DFT results

Crystal, Case, Method, Integrated spin density summed over all Mg sites [electrons], Integrated spin density summed over all N sites [electrons], Integrated spin density summed over all O sites [electrons]
magnesia, "oxygen-site nitrogen complexed with oxygen-site nitrogen, charge +3, spin 1/2, about C2v symmetry", r2SCAN on HSE06 geometries, 0.10, 0.83, 0.07